Computed values

Within HSE, the (11-20) rhombohedral FrNbF6 surface (R-3) (8.1 Å thick) is found to have a calculated smallest direct gap of 7.664 eV. Within SevenNet-l3i5 (machine-learned potential), ZrO2 (Pbcn) is found to have a shear modulus (Hill average) of 56.76 GPa, a Young's modulus (Hill average) of 150.0 GPa, a Poisson's ratio (Hill average) of 0.322, a longitudinal speed of sound in a polycrystal of 6.400 km/s, a transverse speed of sound in a polycrystal of 3.281 km/s and an elastic Debye temperature of 466.1 K. In the lab, ZrO2 (monoclinic, P21/c) shows a shear modulus of 97 GPa (polycrystal, extrapolated to zero porosity). In the lab, ZrO2 (phase not stated) shows a Young's modulus of 200 GPa, a Poisson's ratio of 0.31 (298 K), a longitudinal speed of sound of 7020 m/s (ceramic, sample density 5.70 g/cm3) and a transverse speed of sound of 3660 m/s, or 3.66 km/s (ceramic, sample density 5.70 g/cm3).